DFT results

- gas-phase cleavage of the parent ion MoO<sub>2</sub>(NH<sub>2</sub>)⁺ into the fragment ion MoO(NH<sub>2</sub>)⁺ and atomic O: ωB97M-V//ωB97X-D3(BJ) (remark: not checked against measurements; unsure, as CCSD(T) disagrees) dissociation energy (T = 0 K) 5.36 eV
- gas-phase dissociation WO2H(OiPr)⁺ → WO2(OiPr)⁺ + H: ωB97M-V//ωB97X-D3(BJ) (remark: not checked against measurements) dissociation energy (T = 0 K) 1.62 eV
- gas-phase dissociation TeMe(CF3)⁻ → TeMe⁻ + CF3: ωB97M-V//ωB97X-D3(BJ) (remark: not checked against measurements) dissociation energy (T = 0 K) 1.09 eV
- gas-phase dissociation NiCpF⁻ → NiF⁻ + Cp: ωB97M-V//ωB97X-D3(BJ) (remark: not checked against measurements; the double hybrid and the other functionals disagree; a ground state's spin is unsure; an electronic state is unsure) dissociation energy (T = 0 K) 3.35 eV
- gas-phase dissociation AlCpH⁺ → AlCp + H⁺: ωB97M-V//ωB97X-D3(BJ) (remark: not checked against measurements) dissociation energy (T = 0 K) 9.25 eV
- gas-phase dissociation MgCl(SMe)⁻ → MgCl⁻ + SMe: ωB97M-V//ωB97X-D3(BJ) (remark: not checked against measurements) dissociation energy (T = 0 K) 2.47 eV
- the gas-phase dissociation GaMe3(NCMe)⁺ → GaMe2(NCMe)⁺ + CH3, NCMe: acetonitrile: ωB97M-V//ωB97X-D3(BJ) (remark: not checked against measurements) dissociation energy (T = 0 K) 0.40 eV
- gas-phase dissociation Ge(tBu)Cl3⁺ → GeCl3 + tBu⁺: ωB97M-V//ωB97X-D3(BJ) (remark: not checked against measurements) dissociation energy (T = 0 K) 0.30 eV
- gas-phase fragmentation of the rearranged Sn(O)H⁺ cation to H⁺ and neutral SnO: ωB97M-V//ωB97X-D3(BJ) (remark: not checked against measurements) dissociation energy (T = 0 K) 9.63 eV
- the gas-phase dissociation Si2H5Cl⁻ → SiH2Cl + SiH3⁻, parent molecule: chlorodisilane: ωB97M-V//ωB97X-D3(BJ) (remark: not checked against measurements) dissociation energy (T = 0 K) 1.98 eV
- the gas-phase dissociation SiCl3(OtBu)⁺ → SiCl3 + OtBu⁺ (rearranged): ωB97M-V//ωB97X-D3(BJ) (remark: not checked against measurements) dissociation energy (T = 0 K) 1.08 eV
- cleavage of free W(C<sub>2</sub>H<sub>4</sub>)(CO)<sub>5</sub>⁺ into W(C<sub>2</sub>H<sub>4</sub>)(CO)<sub>4</sub> and CO with the charge remaining on W(C<sub>2</sub>H<sub>4</sub>)(CO)<sub>4</sub>: ωB97M-V//ωB97X-D3(BJ) (remark: not checked against measurements; far from the other functionals) dissociation energy (T = 0 K) 1.56 eV
- the gas-phase dissociation TaCl4(O2CH)⁺ → TaCl4 + O2CH⁺ (rearranged): ωB97M-V//ωB97X-D3(BJ) (remark: not checked against measurements) dissociation energy (T = 0 K) 1.41 eV
- the gas-phase dissociation SnCl2(SMe2)⁻ (in loosely held pieces) → SnCl2⁻ + Me2S: ωB97M-V//ωB97X-D3(BJ) (remark: not checked against measurements) dissociation energy (T = 0 K) 0.35 eV
- gas-phase dissociation ZnMeI⁺ → ZnI⁺ + CH3: ωB97M-V//ωB97X-D3(BJ) (remark: not checked against measurements) dissociation energy (T = 0 K) 2.10 eV
- the gas-phase dissociation SnBr⁺ → Sn + Br⁺: ωB97M-V//ωB97X-D3(BJ) (remark: not checked against measurements; an atom's spin-orbit lowering may be too small) dissociation energy (T = 0 K) 7.90 eV
- the gas-phase dissociation HfCl3(StBu)⁺ → HfCl2(StBu) + Cl⁺: ωB97M-V//ωB97X-D3(BJ) (remark: not checked against measurements) dissociation energy (T = 0 K) 9.37 eV
- formation of the Br⁺ fragment ion from gaseous PtBr<sub>2</sub>(CO)⁺ by neutral loss of PtBr(CO): ωB97M-V//ωB97X-D3(BJ) (remark: not checked against measurements; includes a large, rough spin-orbit shift) dissociation energy (T = 0 K) 4.14 eV
- formation of the H⁺ fragment ion from gaseous SnH<sub>2</sub>F<sub>2</sub>⁺ by neutral loss of SnHF<sub>2</sub>: ωB97M-V//ωB97X-D3(BJ) (remark: not checked against measurements) dissociation energy (T = 0 K) 4.78 eV
- the gas-phase dissociation HfCl(OH)3⁺ → HfCl(OH)2⁺ + OH: ωB97M-V//ωB97X-D3(BJ) (remark: not checked against measurements) dissociation energy (T = 0 K) 1.95 eV
- gas-phase dissociation BH(AsH3)⁺ (rearranged) → BH + AsH3⁺: ωB97M-V//ωB97X-D3(BJ) (remark: not checked against measurements) dissociation energy (T = 0 K) 3.79 eV
- gas-phase dissociation AlHPh⁻ → AlPh + H⁻: ωB97M-V//ωB97X-D3(BJ) (remark: not checked against measurements) dissociation energy (T = 0 K) 2.35 eV
- gas-phase dissociation GaCl(NEt2)⁺ → Ga(NEt2)⁺ + Cl: ωB97M-V//ωB97X-D3(BJ) (remark: not checked against measurements; the ion is at best metastable) dissociation energy (T = 0 K) 2.95 eV
- gas-phase reaction RuH(PF<sub>3</sub>)<sub>4</sub>⁻ → RuH(PF<sub>3</sub>)<sub>3</sub>⁻ + PF<sub>3</sub>: ωB97M-V//ωB97X-D3(BJ) (remark: not checked against measurements) dissociation energy (T = 0 K) 2.31 eV